Computed values

monoclinic Sc2InGa4AlAs8 (space group Pm, #6) by HSE06 hybrid DFT → enthalpy of mixing ΔH_mix from the Pm end members In3Ga4AlAs8 and Sc3Ga4AlAs8 6.702 meV/atom